DFT results

compound  symmetry  system  method  remark  result
polar dissociation of an isolated RuCl4 molecule to RuCl3⁺ and Cl⁻ by electron impact  -  -  B2GP-PLYP-D3(BJ)//ωB97X-D3(BJ)  not checked against measurements; a ground state's spin is unsure  reaction threshold energy from thermochemistry at 0 K 8.40 eV
GaF3 + C2H4 dissociation channel of the isolated GaF3(C2H4) molecule  -  -  B2GP-PLYP-D3(BJ)//ωB97X-D3(BJ)  not checked against measurements  energy required to break the bond at T = 0 K 0.71 eV
Ta  #136  silicon diffusing interstitially  RPBE on r2SCAN geometries  the same calculation in r2SCAN missed its lab check  height of the highest saddle point above the substitutional configuration of the diffusing atom 3.40 eV
fragmentation of an isolated MoH(CO)5 molecule into MoH(CO)4⁻ and CO upon electron attachment  -  -  r2SCAN-D4//ωB97X-D3(BJ)  not checked against measurements  reaction threshold energy from thermochemistry at 0 K -1.51 eV
NiSi  #62  zinc incorporated on the silicon sublattice (Zn_Si)  DFT-PBEsol  not checked against measurements  formation energy relative to the most stable Zn site in the extreme Ni-rich limit, where a native defect has zero formation energy 0.00 eV; formation energy relative to the most stable Zn site in the extreme Si-rich limit, where a native defect has zero formation energy 1.14 eV; defect formation energy relative to the lowest-energy Zn site, with chemical potentials halfway between their extremes 0.00 eV
wurtzite-structure Al0.75Sc0.25N with 2.08% of its cation sites occupied by Y  -  zero external stress, random alloy modelled by one Al35Sc12YN48 SQS  r2SCAN+rVV10  -  average Born dynamical charge of Al transverse to the c axis 2.61 e; mean Z*∥(Al), parallel to c 2.73 e; average Born dynamical charge of Sc transverse to the c axis 2.98 e; mean Z*∥(Sc), parallel to c 3.25 e; average Born dynamical charge of Y transverse to the c axis 3.24 e; mean Z*∥(Y), parallel to c 3.25 e
quartz (SiO2)  #154  interstitial platinum atom (Pt_i), charge +1, spin 1/2, about C2 symmetry, nucleus: O with 2 Si at 1.67 Å and 1 Pt at 2.05 Å, 2.05 Å from the atom with the most spin, mean of 2 alike  DD-PBE0 on HSE06 geometries  -  ¹⁷O isotropic hyperfine coupling constant -7.34 MHz; anisotropic ¹⁷O hyperfine coupling constant b (A∥ = a + 2b) -2.58 MHz; nuclear quadrupole coupling constant of ¹⁷O 5.90 MHz; ∫(ρ↑ − ρ↓) dV over the atom's Voronoi cell 0.016 electrons
cubic diamond (C)  -  sulfur substitutional (S_C)  DD-RSH-CAM  -  S–C nearest-neighbour bond length for charge -1 1.70 Å; magnitude of the S displacement from its lattice site for defect charge -1 0.29 Å
Mo(110), with half a layer of O in threefold hollows (2×1)  -  surface Mo atom (bonded to 2 O and 10 Mo, and to O of the adsorbate; 1.1 Å below the adsorbate-free surface's top heavy atom) beside the adsorbed product of the step MeOH → OMe* + H* (MeOH dissociates at a bond to H), coverage 0.89 per nm²  r2SCAN on r2SCAN+rVV10 geometries  the product may have lower forms  initial-state Bader charge of Mo (no core hole) 0.82 e; Bader charge on Mo in the core-hole state, including the charge of the hole 0.35 e
B in place of one N atom 2.1 Å below the TiN(100) surface  -  -  BEEF-vdW on rescaled rev-vdW-DF2 geometries  the same calculation in rev-vdW-DF2 missed its lab check on pure metals  substitution energy (B taken from gaseous BH3 minus 3/2 H2, N returned to gaseous NH3 minus 3/2 H2) 0.45 eV; E_seg (vs. equivalent site 4.3 Å deep, negative when this site is preferred) -0.14 eV
the aqueous reaction HF + SiF(OH)2(OSiH3) → SiH3(OH) + SiF2(OH)2  -  undissociated molecules at 1 mol/L in pure water, no explicit solvent  DLPNO-CCSD(T)/CBS//B3LYP-D4 plus ωB97M-V/SMD solvation  checked against only a few measurements; the continuum hydrates HF too weakly  G(products) − G(reactants) at 25 °C -24.2 kJ/mol
quartz-type GeO2  -  interstitial boron atom (B_i), chemical potentials referenced to the elemental phases  DFT-HSE06  a lower state may be missing; not converged with the cell's size; not checked against measurements  defect formation energy E^f for a mid-gap Fermi level -1.12 eV; lowest-formation-energy charge state at midgap 1 e; formation energy at the VBM for charge state +1 -4.05 eV
C dangling-bond center (C occupying an outermost-layer Si site, three back bonds to C) near the interface in model 4 of SiO2 on the (0001) and (000-1) faces of 4H-SiC  -  0.9 Å into the 4H-SiC from interface 1, the Si face, (0001), of 4H-SiC against SiO2, total charge 0, reaction: C-H → bare C + H on a nearby anion  RPBE  one path at one site in one model; the same calculation in HSE06 missed its lab check  forward reaction barrier 3.82 eV
boron–chromium neutral-atom pair in isolation  -  lowest-energy electronic state found  scalar-relativistic r2SCAN  -  HOMO energy at 1.4 Å -3.72 eV; HOMO energy at 1.5 Å -3.82 eV; HOMO energy at 1.6 Å -4.65 eV
*CH2CH2CHC → *CHCH2CHC + *H over Rh(211)  -  -  harmonic transition-state theory on rev-vdW-DF2  this method missed its lab check on barriers  log10 kf(200 °C) in s⁻¹ 9.3; log10 kf(300 °C) in s⁻¹ 10.0; log10 kf(400 °C) in s⁻¹ 10.4; common logarithm of the rate constant of the back reaction in s⁻¹ per site, at 300 °C and unit coverages 7.5
gas-phase reaction SbEt3 + H2O → SbEt2(OH) + C2H6  -  -  transition-state theory on ωB97M-V//PBE0-D3(BJ)  not checked against measurements; the barrier from the reactants' complex may be much higher  base-10 logarithm of the per-molecule reaction rate in s⁻¹ at 200 °C and p(co-reactant) = 100 Pa -17.9; base-10 logarithm of the per-molecule reaction rate in s⁻¹ at 300 °C and p(co-reactant) = 100 Pa -14.3; base-10 logarithm of the per-molecule reaction rate in s⁻¹ at 400 °C and p(co-reactant) = 100 Pa -11.7